First-principles data

compound; space group; case; method; formation energy [eV/atom]
Ba4Ru3O15; Cmc2_1, no. 36; -; r2SCAN; -1.72
NaHf2BO2; P-3m1, no. 164; -; r2SCAN; -2.08
Zn(IO3)2; P21; -; r2SCAN+rVV10; -0.68
Zn3InGe4O12; R3, no. 146; -; r2SCAN; -1.66
Hf2ZrB4N; R-3m, no. 166; -; r2SCAN; -1.26
ZrHgTl6; P4mm, no. 99; -; r2SCAN; 0.00
Sn2PSe; R-3m, no. 166; -; r2SCAN; -0.17
LiCa2Al; Fm-3m, no. 225; -; r2SCAN; -0.17
Pt4SeS3; P-42m; -; r2SCAN; -0.49
NaInSb2; P-42_1m, no. 113; -; r2SCAN+rVV10; -0.27
VGe; Pnma, no. 62; spin-unpolarized; r2SCAN; -0.07
CuAu2TaTe4; P3_1, no. 144; -; r2SCAN; -0.28
Na6WNiAs4; I222, no. 23; -; r2SCAN+rVV10; -0.42
V3Zn2N; P4_132, no. 213; -; r2SCAN; -0.65
YInRh2O6; Pmc2_1, no. 26; -; revTPSS; -1.66
HfTe2O8; P2_1, no. 4; -; r2SCAN+rVV10; -1.75
Zr4C3Cl2; P-3m1, no. 164; -; r2SCAN; -1.41
Ra3Bi4O12; P4/mmm, no. 123; -; PBEsol; -1.59
LuCu4Sc3O4Se4; P4mm, no. 99; -; r2SCAN; -2.04
CaB2C14; Fmm2, no. 42; -; r2SCAN; -0.09
ordered In0.5Al0.5As; Pna2_1, no. 33; -; HSE06; -0.47
Tl2ReO3F3; P3m1, no. 156; -; r2SCAN+rVV10; -2.00
Cu3Ge; P6_3cm, no. 185; -; r2SCAN; 0.04
Ba2AuP; I4_1/amd, no. 141; -; r2SCAN+rVV10; -0.97